Simulation summary

Compound; Case; Method; Remark; Zero-field splitting D (spin-spin part only) [MHz]; Size of the zero-field splitting E (spin-spin part only) [MHz]
4H-carborundum; magnesium replacing silicon (MgSi), 4H polytype, charge state 0, S = 1, at the quasi-cubic Si site, approximately Cs symmetry; r2SCAN on HSE06 geometries; "such values missed their lab check; not corrected for spin contamination"; 1575; 198